Calculated properties

Formula & Space group & Case & Theory & Defect formation energy [eV] \\
\hline
AgNi5Te8 & I-4m2 & neutral V_{Ni} defect (6-fold site), 28-atom cell, from the pure elements & PBEsol & 1.27 \\
RbLiSiF6 & P312 & neutral F_{i} defect, 27-atom cell, from the pure elements & PBEsol & 0.94 \\